Relaxed structures from a DFT study of an O vacancy near the interface of Hf0.5Zr0.5O2/SiO2 on Si(001)

They can include metastable forms and reference structures, such as a clean host or a free molecule. Learned potentials proposed many of the starting structures, and made any amorphous part.

A periodic cell (H4Hf17O129Si122Zr16), relaxed in r2SCAN:
288
Lattice="10.8885 0 0 0 10.8885 0 1.0861 -0.355 38.0228" pbc="T T T"
O 2.879 2.726 0.196
O 8.317 8.111 0.198
Si 4.031 3.879 0.287
Si 9.464 9.263 0.262
Si 1.609 1.733 0.419
Si 2.003 7.052 0.379
Si 4.107 9.384 0.412
Si 7.206 6.963 0.501
Si 7.516 1.804 0.56
Si 9.189 3.581 0.592
Si 0.245 8.151 1.546
Si 2.834 0.047 1.612
Si 5.686 2.799 1.642
Si 8.486 0.023 1.708
Si 3.029 5.475 1.73
Si 5.636 8.194 1.74
Si 0.102 2.76 1.843
Si 8.322 5.383 1.799
Si 4.28 1.388 2.965
Si 9.791 6.797 3.001
Si 1.535 9.533 3.001
Si 7.037 9.576 3.042
Si 1.56 4.157 3.067
Si 4.347 6.811 3.134
Si 9.785 1.296 3.191
Si 6.936 4.107 3.16
Si 5.634 0.035 4.379
Si 2.934 2.741 4.372
Si 8.354 2.708 4.443
Si 0.219 5.49 4.443
Si 2.916 8.194 4.392
Si 8.407 8.171 4.368
Si 5.652 5.471 4.536
Si 0.261 10.841 4.493
Si 1.611 1.377 5.789
Si 6.985 1.366 5.785
Si 4.255 4.084 5.802
Si 9.737 4.095 5.779
Si 1.573 6.847 5.787
Si 7.062 6.842 5.807
Si 9.738 9.502 5.796
Si 4.29 9.551 5.765
Si 8.366 0 7.118
Si 0.219 2.733 7.136
Si 5.64 2.734 7.141
Si 2.915 5.475 7.139
Si 5.666 8.197 7.141
Si 2.955 0.024 7.163
Si 8.396 5.455 7.168
Si 0.208 8.163 7.167
Si 4.317 1.385 8.53
Si 9.721 1.365 8.481
Si 1.566 4.119 8.499
Si 7.002 4.087 8.503
Si 4.298 6.814 8.497
Si 9.747 6.812 8.544
Si 1.573 9.533 8.504
Si 7.031 9.551 8.512
Si 11.06 -0.016 9.837
Si 2.958 2.789 9.847
Si 5.697 0.031 9.877
Si 8.351 2.712 9.859
Si 11.101 5.447 9.894
Si 5.652 5.451 9.87
Si 2.954 8.184 9.863
Si 8.371 8.181 9.888
Si 1.565 1.384 11.085
Si 9.686 4.088 11.207
Si 1.588 6.825 11.228
Si 6.992 6.819 11.235
Si 4.356 9.541 11.207
Si 7.031 1.365 11.297
Si 4.321 4.11 11.284
Si 9.71 9.542 11.278
Si 2.969 0.089 12.415
Si 11.064 2.66 12.448
Si 2.968 5.52 12.617
Si 8.341 5.463 12.591
Si 5.682 8.188 12.642
Si 11.113 8.178 12.592
Si 8.333 -0.033 12.709
Si 5.682 2.734 12.672
Si 1.534 4.045 13.726
Si 1.671 9.612 13.764
Si 4.284 1.315 13.944
Si 9.788 1.329 13.947
Si 9.736 6.819 13.946
Si 7.015 4.125 14.051
Si 4.257 6.925 14.06
Si 7.004 9.487 14.168
Si 2.63 2.521 15.081
Si 10.943 5.188 15.088
Si 0.562 0.189 15.185
Si 8.733 2.972 15.213
Si 3.282 8.778 15.239
Si 5.85 5.774 15.33
Si 5.098 10.405 15.257
Si 8.243 7.853 15.473
O 1.572 1.396 15.628
O 9.852 4.088 15.7
O 7.064 6.77 15.786
H 0.849 5.819 16.165
O 3.068 3.332 16.42
O 8.186 2.196 16.546
O 11.207 10.255 16.588
H 5.374 -0.049 16.657
O 5.1 5.43 16.737
O 2.495 8.655 16.706
O 8.917 8.117 16.957
Si 1.292 9.367 17.558
O 6.489 3.593 17.896
Si 7.861 2.744 18.035
Si 2.594 3.389 17.967
O 10.027 5.929 17.985
O 1.07 3.99 18.074
Si 5.31 4.672 18.14
Si 9.787 7.52 18.201
O 11.229 8.252 18.243
O 9.231 3.491 18.528
O 2.668 1.907 18.584
Si 10.508 4.516 18.644
O 3.828 4.216 18.652
O 1.977 10.265 18.717
O 7.431 1.548 19.007
O 5.929 5.603 19.313
Si 2.068 0.769 19.545
O 9.001 7.756 19.63
O 11.451 1.272 19.913
O 6.641 10.113 20.003
O 10.752 4.785 20.213
Si 7.517 0.579 20.285
O 9.113 0.276 20.453
Si 6.381 5.234 20.826
O 2.937 0.604 20.894
Si 10.378 1.043 21.074
O 7.836 4.594 21.087
Si 9.21 8.03 21.222
Hf 5.997 8.836 21.34
O 5.301 4.183 21.468
O 6.368 6.708 21.523
O 10.404 8.983 21.546
O 7.075 1.24 21.682
O 3.274 5.776 21.703
Zr 9.741 4.498 21.828
O 10.031 2.435 21.904
O 4.144 8.26 21.931
O 7.873 8.623 22.047
O 9.351 6.635 22.096
O 2.869 3.159 22.194
Si 3.907 4.381 22.23
O 1.55 7.687 22.195
O 11.017 0.299 22.37
Si 3.024 7.196 22.416
O 5.397 10.307 22.611
Hf 3.16 1.06 22.805
Zr 0.685 9.24 23.144
O 11.318 4.816 23.172
O 2.575 9.989 23.31
Zr 7.601 6.669 23.364
Hf 6.586 0.875 23.575
O 4.902 1.966 23.616
O 1.601 1.83 23.763
O 6.474 5.041 23.846
O 3.852 4.609 23.89
Hf 10.439 1.562 23.978
O 8.418 1.988 24.031
O 8.872 4.893 23.96
O 3.347 7.212 24.09
O 5.883 7.639 24.087
Hf 1.86 3.839 24.21
Zr 4.434 9.22 24.169
O 11.486 7.845 24.723
Zr 10.443 6.035 24.786
O 8.741 7.479 24.837
O 10.629 10.647 24.79
O 6.258 10.166 24.924
Hf 5.044 5.948 25.02
O 3.721 0.337 25.115
Zr 7.525 3.635 25.056
O 10.996 3.094 25.294
O 1.407 5.484 25.51
O 6.587 1.694 25.583
Zr 4.547 2.225 25.791
O 2.704 3.028 25.952
O 5.598 4.046 25.959
Hf 2.158 7.326 26.069
O 3.715 8.772 26.091
O 6.717 6.287 26.354
O 3.78 6.049 26.565
O 8.633 9.753 26.588
O 9.794 6.001 26.666
Zr 6.829 -0.247 26.811
Hf 8.31 7.591 26.842
Hf 10.536 10.451 26.839
O 1.465 0.795 26.915
O 1.271 9.127 26.937
O 8.004 3.755 26.963
Zr 3.027 10.477 26.977
O 9.936 1.48 27.105
Hf 0.921 2.732 27.198
O 4.725 0.878 27.404
O 6.524 8.794 27.626
Zr 6.497 4.93 27.931
O 1.897 6.876 28.111
O 9.957 7.919 28.121
O 7.293 1.14 28.241
O 10.392 3.929 28.268
O 2.233 3.765 28.39
Hf 8.881 2.512 28.459
O 4.902 3.64 28.454
Zr 3.353 5.469 28.557
O 8.018 6.18 28.605
Hf 9.949 5.862 28.834
O 5.211 6.397 28.921
O 10.601 10.338 28.93
O 2.769 9.712 28.97
Zr 11.704 8.514 29.065
Zr 5.61 1.887 29.257
O 0.891 1.861 29.42
O 7.29 3.474 29.465
Hf 5.78 8.321 29.462
O 5.425 10.463 29.714
O 3.726 1.497 29.944
O 11.075 6.915 30.209
Hf 2.335 2.94 30.271
O 9.241 1.882 30.353
O 2.94 5.066 30.46
O 7.38 8.179 30.465
Hf 3.633 10.362 30.6
Zr 10.868 0.485 30.672
O 9.521 4.689 30.812
O 4.424 8.469 30.98
O 11.751 9.355 30.986
O 5.814 2.563 31.312
Zr 7.903 3.254 31.488
O 1.955 0.85 31.673
O 1.02 3.693 31.693
Si 10.554 4.507 32.032
Si 7.701 8.405 32.031
O 3.429 3.307 32.171
O 7.067 4.948 32.187
Hf 11.15 7.855 32.236
O 2.385 7.197 32.334
O 9.161 7.845 32.304
O 9.857 0.133 32.395
O 7.453 9.959 32.379
Si 4.798 2.575 32.581
Zr 2.494 5.161 32.55
O 7.747 1.709 32.717
O 11.212 5.804 32.727
O 3.172 9.814 32.784
O 4.309 1.044 32.871
O 6.493 7.607 32.867
Si 8.373 0.256 33.018
O 4.725 5.944 33.044
Hf 4.045 7.944 33.036
Si 2.77 0.471 33.05
O 9.754 3.584 33.14
Si 6.369 5.957 33.204
O 5.295 3.278 33.963
O 11.193 8.717 34.02
O 2.065 0.886 34.4
O 2.457 5.179 34.525
O 8.203 0.07 34.636
O 7.176 5.843 34.615
Si 10.004 3.434 34.804
O 3.406 7.613 34.899
O 11.544 2.912 35.133
O 8.809 2.496 35.329
O 9.256 7.461 35.337
O 9.633 4.906 35.357
Si 10.754 8.131 35.45
Si 2.111 2.097 35.508
Si 4.971 2.732 35.491
Si 2.443 6.45 35.534
Si 7.789 1.262 35.648
O 6.176 1.597 35.633
Si 8.487 6.052 35.566
O 11.817 6.963 35.806
O 5.32 3.816 36.68
O 10.819 9.216 36.688
O 1.969 1.341 36.95
O 2.865 5.893 37.002
O 8.15 0.796 37.145
O 7.874 5.98 37.071
H 5.841 9.602 37.225
H 10.766 3.65 37.287
O 4.108 7.895 37.956

A periodic cell (H4Hf17O129Si122Zr16), relaxed in r2SCAN:
288
Lattice="10.8885 0 0 0 10.8885 0 1.0861 -0.355 38.0228" pbc="T T T"
O 8.317 8.101 0.203
Si 2.17 1.777 0.266
Si 3.792 3.613 0.323
Si 9.463 9.255 0.275
Si 2.005 6.995 0.387
Si 4.251 9.225 0.405
Si 7.249 6.912 0.507
Si 7.463 1.796 0.56
Si 9.157 3.548 0.608
O 0.971 1.763 1.349
Si 0.258 8.148 1.545
Si 3.083 10.87 1.54
Si 8.439 0.016 1.723
Si 5.617 2.777 1.652
Si 2.935 5.345 1.737
Si 8.336 5.354 1.826
Si 5.679 8.06 1.792
Si 10.814 2.808 2.06
Si 1.562 9.599 2.918
Si 4.297 1.364 3.021
Si 9.785 6.808 3.018
Si 4.278 6.732 3.127
Si 7.009 9.547 3.061
Si 6.872 4.118 3.156
Si 1.463 4.181 3.174
Si 9.613 1.298 3.316
Si 5.624 0.008 4.426
Si 2.881 2.718 4.389
Si 2.875 8.201 4.351
Si 8.39 8.167 4.388
Si 0.24 -0.036 4.464
Si 8.225 2.732 4.523
Si 0.16 5.532 4.525
Si 5.601 5.46 4.559
Si 1.566 1.365 5.807
Si 4.214 4.059 5.819
Si 9.674 4.1 5.817
Si 7.027 6.836 5.817
Si 1.551 6.882 5.813
Si 4.249 9.525 5.769
Si 9.739 9.5 5.795
Si 6.921 1.353 5.858
Si 8.357 -0.006 7.131
Si 11.067 2.731 7.15
Si 2.888 5.476 7.145
Si 2.916 0.008 7.172
Si 5.577 2.723 7.192
Si 8.346 5.458 7.202
Si 5.635 8.19 7.153
Si 11.07 8.173 7.198
Si 9.693 1.364 8.503
Si 1.53 4.124 8.505
Si 6.958 4.083 8.531
Si 4.271 6.807 8.512
Si 1.543 9.536 8.533
Si 7.006 9.549 8.518
Si 4.262 1.37 8.562
Si 9.713 6.816 8.563
Si 5.67 0.026 9.889
Si 11.033 -0.01 9.862
Si 8.32 2.71 9.876
Si 2.914 2.791 9.865
Si 11.07 5.449 9.907
Si 5.618 5.451 9.893
Si 2.928 8.181 9.878
Si 8.34 8.185 9.905
Si 1.532 1.389 11.11
Si 9.659 4.087 11.22
Si 1.561 6.826 11.241
Si 4.332 9.536 11.22
Si 7.002 1.363 11.312
Si 4.287 4.108 11.299
Si 6.965 6.821 11.25
Si 9.681 9.545 11.295
Si 2.947 0.09 12.425
Si 11.034 2.664 12.468
Si 2.941 5.522 12.631
Si 8.317 5.466 12.601
Si 11.09 8.184 12.604
Si 8.308 -0.029 12.726
Si 5.656 2.736 12.683
Si 5.659 8.189 12.658
Si 1.509 4.049 13.74
Si 1.649 9.616 13.777
Si 4.262 1.314 13.954
Si 9.764 1.332 13.964
Si 9.713 6.822 13.954
Si 6.992 4.127 14.059
Si 4.234 6.926 14.072
Si 6.981 9.491 14.183
Si 2.613 2.525 15.088
Si 10.922 5.196 15.099
Si 0.545 0.197 15.199
Si 8.712 2.98 15.22
Si 3.264 8.779 15.247
Si 5.832 5.779 15.338
Si 5.076 10.408 15.271
Si 8.225 7.856 15.481
O 1.553 1.407 15.643
O 9.828 4.098 15.71
O 7.045 6.775 15.795
H 0.828 5.831 16.173
O 3.068 3.34 16.421
O 8.168 2.207 16.554
O 11.194 10.263 16.603
H 5.347 -0.046 16.672
O 5.085 5.436 16.746
O 2.48 8.656 16.716
O 8.904 8.119 16.963
Si 1.281 9.372 17.568
O 6.487 3.609 17.917
Si 7.857 2.755 18.044
Si 2.594 3.394 17.967
O 10.02 5.931 17.989
O 1.069 3.99 18.071
Si 5.303 4.685 18.15
Si 9.778 7.522 18.204
O 11.218 8.257 18.252
O 9.233 3.492 18.536
O 2.678 1.908 18.576
Si 10.509 4.52 18.643
O 3.823 4.222 18.662
O 1.972 10.267 18.726
O 7.426 1.556 19.011
O 5.923 5.625 19.316
Si 2.079 0.775 19.543
O 8.994 7.759 19.634
O 0.579 1.291 19.915
O 6.659 10.116 20.001
O 10.766 4.793 20.209
Si 7.532 0.584 20.281
O 9.13 0.287 20.437
Si 6.398 5.248 20.82
O 2.953 0.611 20.888
Si 10.39 1.055 21.069
O 7.855 4.608 21.072
Si 9.224 8.039 21.22
Hf 6.017 8.842 21.338
O 5.324 4.191 21.464
O 6.392 6.72 21.523
O 10.424 8.989 21.531
O 7.1 1.242 21.682
O 3.295 5.784 21.695
Zr 9.755 4.507 21.822
O 10.043 2.445 21.902
O 4.162 8.269 21.922
O 9.37 6.646 22.095
O 7.893 8.636 22.053
O 2.892 3.168 22.188
Si 3.929 4.39 22.222
O 1.569 7.694 22.186
O 11.022 0.305 22.364
Si 3.043 7.205 22.407
O 5.41 10.318 22.606
Hf 3.185 1.067 22.797
Zr 0.703 9.249 23.133
O 11.339 4.825 23.161
O 2.592 9.997 23.302
Zr 7.624 6.682 23.363
Hf 6.609 0.88 23.573
O 4.928 1.978 23.61
O 1.621 1.835 23.75
O 6.496 5.05 23.835
O 3.874 4.619 23.881
Hf 10.46 1.57 23.973
O 8.44 1.995 24.027
O 8.894 4.903 23.955
O 3.368 7.222 24.081
O 5.903 7.65 24.079
Hf 1.881 3.846 24.195
Zr 4.452 9.228 24.16
O 11.509 7.856 24.714
Zr 10.469 6.044 24.775
O 8.77 7.493 24.831
O 10.656 10.654 24.784
O 6.283 10.171 24.919
Zr 7.547 3.644 25.044
Hf 5.068 5.956 25.009
O 3.746 0.345 25.102
O 11.022 3.106 25.284
O 1.433 5.493 25.497
O 6.611 1.701 25.577
Zr 4.572 2.235 25.777
O 2.729 3.037 25.937
O 5.622 4.056 25.95
Hf 2.18 7.337 26.057
O 3.74 8.78 26.083
O 6.748 6.295 26.34
O 3.806 6.063 26.552
O 8.66 9.767 26.581
O 9.827 6.016 26.658
Zr 6.853 -0.24 26.804
Hf 8.34 7.603 26.834
Hf 10.563 10.46 26.832
O 1.494 0.805 26.906
O 8.036 3.767 26.947
O 1.299 9.138 26.928
Zr 3.055 10.487 26.966
O 9.969 1.491 27.092
Hf 0.954 2.744 27.185
O 4.753 0.888 27.392
O 6.558 8.798 27.617
Zr 6.533 4.943 27.919
O 1.92 6.885 28.098
O 9.988 7.936 28.112
O 7.327 1.151 28.228
O 10.425 3.942 28.257
Hf 8.916 2.525 28.443
O 4.936 3.653 28.445
O 2.269 3.778 28.375
Zr 3.385 5.485 28.539
O 8.053 6.193 28.594
Hf 9.985 5.878 28.824
O 5.244 6.408 28.905
O 10.635 10.352 28.925
O 2.803 9.718 28.958
Zr 0.848 8.528 29.058
Zr 5.646 1.9 29.238
O 0.932 1.876 29.41
O 7.333 3.494 29.448
Hf 5.817 8.326 29.455
O 5.46 10.467 29.694
O 3.767 1.507 29.932
O 11.108 6.934 30.202
O 9.281 1.898 30.338
Hf 2.377 2.956 30.254
O 2.973 5.092 30.442
O 7.413 8.179 30.461
Hf 3.671 10.369 30.584
Zr 10.911 0.501 30.662
O 9.566 4.701 30.808
O 4.463 8.479 30.973
O 0.907 9.372 30.98
O 5.865 2.579 31.281
Zr 7.95 3.273 31.469
O 2.005 0.864 31.66
O 1.07 3.712 31.679
Si 10.602 4.521 32.026
Si 7.74 8.42 32.024
O 3.478 3.333 32.142
O 7.116 4.973 32.163
Hf 11.189 7.878 32.235
O 2.427 7.226 32.335
O 9.202 7.866 32.295
O 9.897 0.148 32.38
O 7.492 9.978 32.354
Si 4.849 2.608 32.546
Zr 2.539 5.189 32.527
O 7.794 1.732 32.704
O 11.258 5.823 32.714
O 3.236 9.839 32.778
O 4.363 1.081 32.862
O 6.542 7.624 32.875
Si 8.412 0.273 33
Si 2.827 0.494 33.035
O 4.771 5.966 33.025
Hf 4.094 7.963 33.038
O 9.82 3.594 33.14
Si 6.416 5.968 33.193
O 5.367 3.34 33.908
O 11.213 8.741 34.021
O 2.121 0.912 34.385
O 2.504 5.192 34.504
O 8.239 0.078 34.615
O 7.219 5.832 34.607
Si 10.089 3.44 34.801
O 3.452 7.62 34.899
O 11.649 2.955 35.124
O 8.913 2.473 35.327
O 9.287 7.456 35.333
Si 2.275 2.196 35.401
Si 4.975 2.731 35.394
O 9.686 4.903 35.359
Si 10.778 8.142 35.449
Si 2.478 6.459 35.522
Si 7.832 1.281 35.618
O 6.224 1.644 35.553
Si 8.529 6.041 35.564
O 11.854 6.981 35.782
O 5.114 3.67 36.726
O 10.825 9.214 36.699
O 2.366 1.565 36.894
O 2.87 5.878 36.987
O 8.117 0.81 37.129
O 7.913 5.953 37.066
H 5.984 9.375 37.186
H 10.806 3.612 37.328
O 4.153 7.814 38.006

A periodic cell (H4Hf17O129Si122Zr16), relaxed in r2SCAN:
288
Lattice="10.8885 0 0 0 10.8885 0 1.0861 -0.355 38.0228" pbc="T T T"
Si 1.665 1.786 0.226
Si 4.19 3.774 0.208
O 8.342 8.09 0.244
Si 9.527 9.203 0.293
Si 2.075 7.038 0.38
Si 4.162 9.382 0.422
Si 7.692 1.812 0.597
Si 9.305 3.631 0.591
Si 7.18 7.003 0.559
Si 2.871 0.1 1.53
Si 5.773 2.716 1.635
Si 3.162 5.426 1.645
Si 0.324 8.126 1.57
Si 8.607 0.003 1.729
Si 0.245 2.781 1.786
Si 8.349 5.39 1.783
Si 5.673 8.241 1.814
Si 4.336 1.348 2.952
Si 1.674 4.161 3.032
Si 9.84 6.783 2.998
Si 1.613 9.56 2.968
Si 6.996 4.083 3.142
Si 4.401 6.783 3.126
Si 7.12 9.598 3.072
Si 9.918 1.318 3.159
Si 5.698 0.034 4.391
Si 3.016 2.736 4.356
Si 8.443 2.699 4.413
Si 0.301 5.479 4.413
Si 2.973 8.189 4.365
Si 8.479 8.168 4.376
Si 5.719 5.454 4.524
Si 0.346 10.845 4.485
Si 1.692 1.375 5.782
Si 7.061 1.374 5.772
Si 4.323 4.077 5.797
Si 9.817 4.086 5.758
Si 7.129 6.829 5.798
Si 1.628 6.852 5.769
Si 4.356 9.531 5.755
Si 9.812 9.509 5.788
Si 8.43 -0.001 7.109
Si 0.288 2.724 7.126
Si 5.713 2.734 7.136
Si 2.974 5.474 7.122
Si 5.729 8.182 7.134
Si 3.026 0.013 7.154
Si 8.47 5.445 7.152
Si 0.271 8.163 7.16
Si 4.386 1.379 8.52
Si 9.783 1.361 8.475
Si 1.627 4.117 8.488
Si 7.07 4.087 8.497
Si 4.356 6.806 8.49
Si 9.808 6.809 8.534
Si 1.637 9.53 8.498
Si 7.092 9.546 8.5
Si 11.119 -0.022 9.832
Si 3.018 2.783 9.834
Si 5.757 0.023 9.87
Si 8.411 2.707 9.854
Si 5.711 5.445 9.863
Si 11.159 5.442 9.885
Si 3.011 8.178 9.858
Si 8.428 8.175 9.879
Si 1.62 1.383 11.079
Si 9.741 4.087 11.202
Si 1.642 6.82 11.222
Si 7.045 6.818 11.229
Si 4.41 9.539 11.201
Si 7.086 1.359 11.291
Si 4.377 4.104 11.277
Si 9.764 9.536 11.272
Si 3.022 0.086 12.412
Si 11.114 2.656 12.443
Si 3.019 5.512 12.612
Si 8.392 5.461 12.586
Si 5.731 8.183 12.638
Si 11.163 8.17 12.588
Si 8.384 -0.039 12.704
Si 5.733 2.727 12.667
Si 1.578 4.043 13.724
Si 1.718 9.608 13.757
Si 4.33 1.315 13.946
Si 9.831 1.329 13.942
Si 9.781 6.816 13.948
Si 7.06 4.124 14.044
Si 4.3 6.924 14.056
Si 7.047 9.484 14.163
Si 2.668 2.516 15.081
Si 10.986 5.183 15.09
Si 0.602 0.183 15.174
Si 8.771 2.971 15.211
Si 3.321 8.776 15.241
Si 5.888 5.77 15.326
Si 5.141 10.401 15.257
Si 8.28 7.85 15.471
O 1.616 1.384 15.623
O 9.894 4.082 15.701
O 7.102 6.764 15.785
H 0.889 5.81 16.172
O 3.081 3.331 16.427
O 8.209 2.202 16.542
O 11.235 10.247 16.575
H 5.421 -0.056 16.657
O 5.13 5.425 16.731
O 2.526 8.655 16.708
O 8.942 8.122 16.959
Si 1.316 9.365 17.553
O 6.495 3.58 17.901
Si 7.873 2.74 18.032
Si 2.602 3.392 17.971
O 10.044 5.932 17.988
O 1.079 3.994 18.088
Si 5.322 4.667 18.136
Si 9.807 7.523 18.204
O 11.252 8.253 18.243
O 9.235 3.496 18.533
O 2.672 1.913 18.596
O 3.837 4.221 18.65
Si 10.515 4.519 18.651
O 1.989 10.269 18.715
O 7.449 1.537 19
O 5.934 5.595 19.315
Si 2.065 0.771 19.547
O 9.016 7.757 19.632
O 11.443 1.267 19.908
O 6.631 10.116 20.006
O 10.743 4.787 20.223
Si 7.513 0.579 20.287
O 9.106 0.271 20.471
Si 6.361 5.232 20.836
O 2.925 0.606 20.902
Si 10.375 1.043 21.077
O 7.815 4.597 21.111
Si 9.197 8.03 21.227
Hf 5.976 8.841 21.34
O 5.277 4.186 21.481
O 6.339 6.708 21.53
O 10.381 8.991 21.565
O 7.06 1.247 21.678
O 3.253 5.778 21.719
Zr 9.725 4.502 21.834
O 10.02 2.435 21.906
O 4.125 8.263 21.948
O 7.852 8.618 22.041
O 9.335 6.638 22.106
O 2.841 3.163 22.203
Si 3.883 4.381 22.245
O 1.532 7.692 22.205
O 11.026 0.309 22.372
Si 3.004 7.199 22.43
O 5.385 10.309 22.611
Hf 3.133 1.067 22.812
O 11.291 4.819 23.186
Zr 0.669 9.246 23.154
O 2.559 9.993 23.322
Zr 7.573 6.669 23.367
Hf 6.566 0.886 23.572
O 4.88 1.972 23.613
O 1.582 1.837 23.784
O 3.827 4.604 23.907
O 6.446 5.046 23.873
Hf 10.417 1.574 23.978
O 8.395 2 24.036
O 8.845 4.898 23.968
O 3.323 7.211 24.105
O 5.859 7.64 24.098
Hf 1.83 3.846 24.23
Zr 4.419 9.225 24.175
O 11.457 7.852 24.732
Zr 10.41 6.046 24.793
O 8.699 7.484 24.848
O 10.591 10.653 24.786
O 6.239 10.178 24.923
Hf 5.013 5.955 25.042
O 3.705 0.348 25.119
Zr 7.5 3.643 25.074
O 10.966 3.091 25.308
O 1.37 5.49 25.525
O 6.561 1.707 25.587
Zr 4.517 2.238 25.787
O 2.676 3.038 25.974
O 5.568 4.055 25.985
Hf 2.135 7.328 26.079
O 3.69 8.779 26.095
O 6.663 6.316 26.386
O 3.746 6.043 26.589
O 8.598 9.754 26.6
O 9.745 6.009 26.667
Zr 6.806 -0.225 26.812
Hf 10.507 10.451 26.829
O 1.428 0.796 26.909
Hf 8.272 7.601 26.857
O 1.249 9.131 26.936
O 7.96 3.776 26.985
Zr 3.001 10.489 26.977
O 9.894 1.475 27.124
Hf 0.899 2.737 27.224
O 4.683 0.911 27.418
O 6.452 8.845 27.651
Zr 6.451 4.958 27.957
O 1.868 6.88 28.12
O 9.932 7.929 28.116
O 7.246 1.149 28.262
O 10.357 3.938 28.262
O 2.203 3.766 28.422
Hf 8.84 2.527 28.459
O 4.861 3.688 28.507
Zr 3.32 5.468 28.594
O 7.986 6.193 28.618
Hf 9.917 5.872 28.834
O 10.587 10.336 28.919
O 5.154 6.44 28.957
O 2.757 9.737 28.966
Zr 11.694 8.517 29.055
Zr 5.554 1.887 29.282
O 0.867 1.89 29.4
O 7.239 3.48 29.483
Hf 5.671 8.391 29.479
O 5.341 10.523 29.778
O 3.67 1.545 29.976
O 11.035 6.939 30.21
Hf 2.277 2.967 30.331
O 9.222 1.908 30.356
O 7.293 8.235 30.444
O 2.838 5.055 30.494
Zr 10.865 0.499 30.622
Hf 3.52 10.409 30.653
O 9.474 4.718 30.773
O 4.33 8.529 31.031
O 0.907 9.371 30.966
O 5.796 2.497 31.363
Zr 7.844 3.267 31.479
O 1.92 0.907 31.671
O 0.919 3.667 31.781
Si 10.463 4.547 32.034
Si 7.635 8.409 32.01
O 6.957 4.954 32.205
Hf 11.093 7.883 32.216
O 9.86 0.02 32.293
O 3.48 3.378 32.26
O 2.29 7.205 32.346
O 9.096 7.846 32.261
O 7.401 9.955 32.418
Zr 2.429 5.161 32.611
O 7.802 1.675 32.71
Si 4.797 2.552 32.653
O 11.126 5.829 32.737
O 6.428 7.623 32.841
Si 8.414 0.216 32.947
O 3.049 9.878 32.853
O 4.219 1.076 32.982
Si 2.644 0.555 33.136
O 9.455 3.743 33.095
O 4.612 5.991 33.057
Hf 3.9 8.003 33.073
Si 6.249 5.996 33.183
O 5.535 3.183 33.995
O 11.121 8.667 34.032
O 1.871 1.07 34.386
O 8.462 0.011 34.584
O 2.38 5.135 34.559
O 6.964 5.895 34.656
Si 9.534 3.506 34.75
O 3.243 7.614 34.917
O 10.797 2.663 35.138
O 8.046 2.696 35.214
O 9.123 7.51 35.34
Si 6.245 2.828 35.388
O 9.291 4.924 35.433
Si 10.675 8.071 35.455
Si 8.26 6.171 35.617
Si 2.327 6.413 35.552
Si 7.89 0.993 35.678
Si 11.581 1.046 35.658
O 6.265 1.223 35.672
O 11.662 6.827 35.773
O 5.878 3.712 36.666
O 10.852 9.1 36.715
O 1.893 1.259 36.892
O 2.817 5.917 37.014
O 8.447 0.796 37.128
O 7.683 6.155 37.127
H 5.951 9.55 37.239
H 10.827 3.699 37.268
O 4.037 2.411 37.908
O 4.192 7.87 37.951
